monoclinic NaLiZnSe₂ in C2/m, #12, (110) slab, 11.4 Å film by hybrid DFT (HSE06) → mean nearest-neighbour distance 2.529 Å, distance between the top and bottom atomic planes of the slab 10.89 Å, shortest interatomic distance d_min 2.292 Å
rhombohedral Sc₂GeSe in R3̄m, #166, (101̄0) slab, 6.6 Å film by DFT (PBEsol) → mean nearest-neighbour distance 2.629 Å, distance between the top and bottom atomic planes of the slab 6.895 Å, shortest interatomic distance d_min 2.532 Å